First-principles data

formula, space group, case, theory, relative energy taking the R3̄m atomic ordering with 14% unlike-species pairs as zero [meV/atom]
Sc₄In₃N₇, R3̄m, R-3m order with 43% unlike pairs, PET-OMAD-S (machine-learned potential), 16.35